Simulation summary

ordered GaSe0.25S0.75, sheet, +1.6% in-plane uniaxial strain perpendicular to the shortest lattice vector, other dimensions fixed | DFT (PBEsol) | mean electron effective mass: 0.19 m_e
h-BN (P63/mmc), -2.4% (0001) biaxial strain | vdW-DF-cx | mean electron effective mass: 0.45 m_e
LaLuSc2O6 (I-42m) | DFT (PBE) | mean electron effective mass: 1.39 m_e
Sr3HfF10 (Pmmm) | AM05 (remark: doubtful) | mean electron effective mass: 8.00 m_e
ordered Ge0.0625Si0.9375 (P3m1), applied [0001]–[11-20] shear of +3.6% | GFN1-xTB (tight binding) (remark: doubtful: the gap is so narrow that the bands may be inverted) | mean electron effective mass: 0.33 m_e
Cd2V2O7 (Fd-3m), lattice fixed to that of Cd2Ta2O7 | DFT (PBE) | mean electron effective mass: 0.76 m_e
BaFCl (P4/nmm), on the lattice of PbFCl | DFT (r2SCAN) | mean electron effective mass: 0.50 m_e
SnGeSiO6 (P2) | DFT (PBEsol) | mean electron effective mass: 0.50 m_e